formula  case  method  remark  new F–Sn bond length in the product [angstrom]  new Mo–O bond length in the product [angstrom]
bare rutile SnO2(110)  ligand transfer O* + MoF6 → O-MoF5* + F*, which hands F to a top Sn atom (originally bonded to 5 O), 1.29 nm² cell  r2SCAN+rVV10  sensitive to the slab's thickness  1.92  1.88